Simulation summary

| Crystal | Symmetry | Theory | Computed band gap [eV] |
|---|---|---|---|
| AgBe2InTe4 | I-4 | HSE06 hybrid DFT | 1.62 |
| lutetium oxyiodide | P4/nmm | DD-r²SCANH with spin-orbit coupling | 4.81 |
| Ba<sub>3</sub>N<sub>2</sub>OZn | P4/mmm | r²SCAN+rVV10 | 0.59 |
| barium tungsten oxide Ba<sub>5</sub>W<sub>2</sub>O<sub>11</sub> | Immm | r²SCAN+rVV10 | 3.02 |
| bismuth gallium sulfide BiGaS<sub>3</sub> | Ama2 | HSE06 hybrid DFT | 2.38 |
| ordered AlTe<sub>0.5</sub>Se<sub>0.5</sub> | P-3m1 | HSE06+D3 | 1.48 |
| YbAu<sub>2</sub> intermetallic | I4/mmm | r²SCAN+rVV10 | 0.00 |
| Cl<sub>2</sub>S<sub>2</sub>Zn<sub>3</sub> | Pm | r2SCAN meta-GGA | 2.34 |